Crystal  System  Theory  Remark  Result
F-terminated β-Ga<sub>2</sub>O<sub>3</sub>(010) (11.6 F/nm²)  ligand transfer F* + AlCl(CH3)2 → CH3* + AlFCl(CH3), which hands CH3 to a top Ga atom (originally bonded to 3 F and 2 O; already with 1 CH3 in place of as many F), 1.37 nm² surface cell  ωB97M-V//r2SCAN+rVV10  not checked against measurements; the ligand ends on another atom; the surface is metastable, as it has a lower form  ΔE<sub>reaction</sub>, most strongly bound state found to noninteracting products 2.20 eV
amorphous In-Ga oxide (In:Ga = 1:5)  O atom (neighbours Ga at 1.85 Å (which has 4 O), Ga at 1.91 Å (5 O), Ga at 1.97 Å (4 O)), defect-free, quenched sample 2, 1 eV broadening, energy scale calibrated to ZnO's measured peak  r2SCAN with a full core hole  not checked against measurements; a learned potential made the glass  maximum cross section σ<sub>max</sub> of the sole O K-edge absorption peak 1.38 Mb
S vacancy with added H near the interface of h-BN on monolayer MoS<sub>2</sub>  d = 1.5 Å from interface 1 into ML MoS<sub>2</sub>  HSE06+D3(BJ)  one site in one model  integrated spin density in charge state +1 0.00 μ_B; length of the shortest bond formed by the H atom, with Mo, charge state +1 2.047 Å; partial charge of the hydrogen atom from intrinsic atomic orbitals, charge state +1 -0.24 e
initially bare monoclinic HfO2(-111), after adding 10.7 HF per nm²  one impact of a neutral 25 eV Ar atom, normal incidence at 0 K, aimed 0.1 Å off the highest Hf, the path missing an F 1.5 Å above the top by 1.08 Å and a second F 0.9 Å above the top by 1.79 Å  RPBE on r2SCAN geometries  not checked against measurements; a longer run might end differently; one trajectory, not a mean  energy of the relaxed post-impact slab and all outgoing species at rest, relative to the initial slab plus the isolated projectile 2.50 eV
amorphous Ga-Zn-O with Ga:Zn = 1:1  O atom (bonded to 2 Ga and 1 Zn; 2.84 Å from the defect) at an O vacancy holding one H (charge +1; as H on metal; the missing O was bonded to 1 Ga and 2 Zn; nearest metals Ga at 1.7 Å, Zn at 2.0 Å, Zn at 2.2 Å, Zn at 2.9 Å and Zn at 3.8 Å)  LAK on r2SCAN geometries  such values missed their lab check; a learned potential made the glass  ¹⁷O C_Q 4.76 MHz
Si0.5Ge0.5(100)-(2×1), with one Cl on each dimer atom  one impact of a neutral 25 eV Ar atom, incident along the normal, aimed at a point 0.1 Å from the highest atom, which is Cl, on a line that passes 0.10 Å from Cl 2.0 Å above the top and 0.75 Å from Ge at the top, slab at 0 K  r2SCAN+rVV10 on r2SCAN geometries  not checked against measurements; not converged with the k-mesh; one trajectory, not a mean  energy of the relaxed post-impact slab and all outgoing species at rest, relative to the initial slab plus the isolated projectile 6.82 eV
the gas-phase addition MoO2(acac)2 + SiH4 → Mo(SiH3O)(acac)2(OH)  acac: acetylacetonate  ωB97X-D3(BJ)  -  reaction entropy ΔS<sub>r</sub> (298 K, 1 bar) -122.4 J/(mol K); ΔZPVE from reactants to products 14.0 kJ mol⁻¹
single Au atom adsorbed at the B step edge (triangular microfacet) of Hf(0001)  -  transition-state theory on RPBE with PBEsol's prefactor  the same calculation in r2SCAN+rVV10 missed its lab check on barriers; the prefactor is assumed, and may be tenfold off  exchange rate per path for step descent at 25 °C 0.091 s⁻¹; exchange rate per path for step descent at 100 °C 41 s⁻¹; exchange rate per path for step descent at 250 °C 42000 s⁻¹; exchange rate per path for step descent at 400 °C 2e+06 s⁻¹